Q: What does RPBE//rev-vdW-DF2 give for SiN(ads) → N(ads) + Si(ads) on PtSi(011) (Si termination, cell axes b < a < c) (remark: not checked against measurements; the surface itself rearranges)?
A: The reaction energy at infinite separation of the adsorbed species is 0.92 eV.

Q: What does r2SCAN + defect scattering theory give for Al on Mo's site in Al8Mo3 (space group C2/m) (the 2a Mo site, cell with β = 101°) (remark: not checked against measurements; only the initial slope, as a whole at.% may add far less; may not be converged with the cell's size)?
A: The isotropic average of the dilute-limit defect resistivity per at.% is 19400 μΩ cm per at.%, the a-axis residual resistivity per atomic percent in the dilute limit is 14300 μΩ cm per at.%, the dilute-limit defect resistivity per at.% for current along b is 25300 μΩ cm per at.% and the specific residual resistivity along the c axis (dilute limit) is 18300 μΩ cm per at.%.

Task: estimate the DD-r2SCAN result for the complex formed by an In-site vacancy and interstitial H in ZnGaInO4 (space group P2/m, monoclinic) (ordered cation sublattice, most stable configuration taken separately for each charge state) (remark: the supercell may bias an open shell's anisotropy; not checked against measurements).
Answer: strain derivative of the defect formation energy, dE_f/dε, for biaxial tension in the (001) plane, q = -1, E_F at the VBM 11 meV/% and formation energy change per unit tensile strain under [100] uniaxial stress, q = -1, E_F at the valence band maximum 33 meV/%

Task: estimate the r2SCAN + one-dimensional multiphonon theory with HSE06 coupling result for interstitial Mn in diamond cubic Si (space group Fd-3m) (net spin 4 μB at charge +1 and 3 μB at charge 0) (remark: from an extrapolated curve; near or past the s-wave limit, so it only shows fast capture; such values missed their lab check badly, and real capture can be far faster).
Answer: electron-capture cross section of the +1 charge state at 300 K, direct multiphonon process 3.9e-15 cm²

Q: What does HSE06 on r2SCAN geometries give for SiGe (F-43m) with 6.25% of the Si atoms replaced by Al (1.5×10²¹ cm⁻³) (atomically ordered alloy, neutral dopants on a regular lattice, r2SCAN cell of the dopant-free crystal, SOC off) (remark: not checked against measurements)?
A: The energy of the L valley above the CBM (undoped) is 0.426 eV and the change with doping in the height of the L valley above the conduction band edge is 0.067 eV.

Task: estimate the HSE06 result for interstitial Cr in zinc-blende GaP (space group F-43m) (with the pure elements as reservoirs) (remark: a lower state may be missing; a hybrid suits this metal reservoir poorly; not checked against measurements).
Answer: defect formation energy at mid-gap 1.78 eV, most stable charge state with the Fermi level at midgap 1 e, charge-state +2 formation energy (E_F at the VB maximum) 0.64 eV, charge-state +1 formation energy (E_F at the VB maximum) 0.65 eV and charge-state 0 formation energy (E_F at the VB maximum) 2.85 eV

Q: What does HSE06 on r2SCAN+rVV10 geometries give for an m-HfO2 (001) slab in vacuum (P21/c, 8 cation layers) (double-sided H2O adsorption, 2 per side per 26 Å² cell) (remark: not checked against measurements; sensitive to the arrangement of H; the k-mesh can miss a band edge)?
A: The depth of the bulk conduction band minimum below the mean vacuum level of the two faces is 1.34 eV.

Q: What does rev-vdW-DF2//r2SCAN+rVV10 give for MoO2Cl2 adsorbed on a full inhibitor layer of diethyl sulfide (bound by Et2S → C2H5S* + C2H5*; 2.2 per nm²) on pristine (100) surface of TiN (1.78 nm² supercell) (remark: not checked against measurements)?
A: The adsorption energy of the intact molecule, negative when bound is -2.49 eV.

Task: estimate the B2GP-PLYP-D3(BJ)//ωB97X-D3(BJ) result for dissociative attachment (e + Ni(NH2) → NH2⁻ + Ni, gas phase) (remark: not checked against measurements; the double hybrid and the other functionals disagree; spin-contaminated; an electronic state is unsure).
Answer: 0 K thermochemical limit for the reaction 1.13 eV

Q: What does r2SCAN ΔSCF give for the complex formed by interstitial O and interstitial O in beta-Si3N4 (charge 0, on the N site with 3 Si at 1.73 to 1.74 Å, atom: O with 2 Si at 1.61 to 1.71 Å, part of the defect) (remark: such values missed their lab check)?
A: The ΔE_B(O 1s) relative to O_N (q = +1) is -3.18 eV, the O 1s initial-state CLS vs. O_N (q = +1) is -3.10 eV and the final-state component of the O 1s CLS (vs. O_N with q = +1) is -0.08 eV.

Q: What does HSE06-D3(BJ) on r2SCAN+rVV10 geometries give for bilayer HfS2 in antiparallel alignment as it slides from the AbC AcB to the AbC BaC configuration (with +2% biaxial strain applied, stacking notation starts at the bottom, capitals mark anions) (remark: not checked against measurements)?
A: The change in the electrostatic potential step (top vacuum minus bottom vacuum) is -16.8 mV and the switchable 2D polarization (half the absolute change in out-of-plane dipole moment per unit area) is 0.074 pC/m.

Task: estimate the HSE06 on r2SCAN geometries result for an O atom (bonded to 4 In at 2.11 to 2.26 Å) in amorphous In-Ga oxide (In:Ga = 3:1) (defect-free, quenched sample 1) (remark: such values missed their lab check; a learned potential made the glass).
Answer: C_Q(¹⁷O) -2.88 MHz

Task: estimate the RPBE result for B substitution for Si at the (111) TB in MnP-type NiSi (areal solute density 1/1.14 nm⁻²) (remark: not checked against measurements; the cut leaves faces that lie above the crystal's plain ones).
Answer: solute-induced change in the work of separation per solute atom in the Rice-Wang model, lowest-energy site on either fracture surface (negative = embrittling) -0.10 eV

Q: What does r2SCAN give for vacant N site near the junction of Si3N4 with the (111) surface of Si (distance to interface 2 = 1.2 Å, in a-Si3N4, Si coordination number 3) (remark: one site in one model; the same calculation in HSE06 missed its lab check)?
A: The thermodynamic transition level ε(+1/0) relative to the Si valence band maximum is 0.12 eV and the thermodynamic transition level ε(0/-1) relative to the Si valence band maximum is 0.76 eV.

Task: estimate the PBEsol result for a foreign W atom on the (111) crystal face of Cu (space group Fm-3m, cubic) (unreconstructed vicinal (557), A-type steps, 12.4 Å terraces, W substituting for a step-edge Cu atom, one per 7.6 Å of step length).
Answer: height h above the ideal (unrelaxed) step edge -0.12 Å, lateral position relative to the bulk-terminated step edge (lower-terrace side positive) -0.03 Å and d_min(W-Cu) 2.49 Å

Task: estimate the r2SCAN+rVV10 result for ZnMe2 adsorbed on α-cristobalite SiO2(101) with 4.9 single silanols per nm² (molecularly adsorbed at 0.61 per nm²).
Answer: net Bader charge of the adsorbate 0.02 e and vacuum energy level shift on adsorption -0.05 eV

Q: What does rev-vdW-DF2 give for RhH(PF3)4_ads on rhodium (111) (remark: this method missed its lab check; an adsorbed state has a lower form, perhaps behind a barrier)?
A: The adsorption energy, with more negative values meaning stronger binding is -1.23 eV and the formation energy ΔE_f with respect to solid rhodium and gaseous HF, PH3 and H2 is -8.72 eV.

Task: estimate the HSE06 result for an intact N2 molecule in the interstitial space of amorphous In–Ga–Zn oxide (In/Ga/Zn = 2/1/3) (at a site beside a void where it rests at charge 0 as an N2 molecule, with N bonded to In at 2.60 Å, and N bonded to Zn at 2.42 Å, Fermi level at the conduction band minimum, against N2 gas) (remark: a learned potential made the glass; not checked against measurements; without dispersion; one site in one model; includes a lasting rearrangement of the glass).
Answer: E_f (q = 0) 2.74 eV

Q: What does transition-state theory on ωB97M-V//r2SCAN+rVV10 give for tricarbonyl(trimethylenemethane)ruthenium adsorbed on a full inhibitor layer of ethanol (bound by EtOH + OH* → C2H5O* + H2O; 5.4 per nm²), less one molecule per cell, on amorphous Al2O3 with 7.2 OH per nm² (1.11 nm² cell, gas at 10 Pa) (remark: not checked against measurements; one patch of a glass that a learned potential made; the slab has a lower form; with estimated vibrations)?
A: The log10 of the equilibrium fractional coverage by the intact molecule at 250 °C, ignoring reactions is -6.8.

Task: estimate the PBEsol + transition-state theory with r2SCAN vibrations result for TiSi2 (space group Cmcm) (stoichiometric crystal) (remark: the same calculation in r2SCAN missed its lab check on diffusion in compounds; leaves out a mechanism that could be faster; a lower path may exist).
Answer: E_a of Ti net-transport diffusivity (not tracer) at 300 °C, ∥ c 4.38 eV, log₁₀(D_c / cm² s⁻¹) for net Ti transport at 100 °C (non-tracer) -58.4, log₁₀(D_c / cm² s⁻¹) for net Ti transport at 300 °C (non-tracer) -37.7 and log₁₀(D_c / cm² s⁻¹) for net Ti transport at 400 °C (non-tracer) -32.0

Task: estimate the HSE06 result for N on the O site in B1 MgO (charge 0, spin 1/2, about D3d symmetry, nucleus: O with 6 Mg at 2.08 to 2.11 Å, 3.01 Å from the atom with the most spin, mean of 6 alike).
Answer: isotropic hyperfine parameter a for ¹⁷O 1.65 MHz, ¹⁷O anisotropic HFCC A_aniso (A∥ = A_iso + 2A_aniso) -0.12 MHz, C_Q(¹⁷O) 0.37 MHz, quadrupolar asymmetry parameter η_Q 0.54, net unpaired spin inside the atomic Voronoi polyhedron -0.002 electrons and integrated p spin density inside the atomic PAW sphere -0.001 electrons

Q: What does RPBE give for Co at the (20-21)[1-210] symmetric tilt grain boundary in hcp Ru (1.39 solute atoms per nm²) (remark: the same calculation in r2SCAN missed its lab check)?
A: The minimum segregation energy over all sites, relative to the most stable bulk Ru site (negative if bound) is -0.29 eV.

Task: estimate the r2SCAN+rVV10 result for GaN(0001), with OH on three in four of the top Ga atoms and H2O on the rest (remark: the slab has an unscreened polarization field; the surface is metastable, as it has a lower form; a thin slab's edges, which may be those of its other face).
Answer: absolute VBM position (vacuum level = 0) -6.54 eV and CBM energy relative to vacuum -3.90 eV

Q: What does B2GP-PLYP-D3(BJ)//ωB97X-D3(BJ) give for gaseous HfCpF3 (name: (cyclopentadienyl)trifluorohafnium) (remark: not checked against measurements)?
A: The vertical IE is 9.90 eV and the adiabatic IP is 9.37 eV.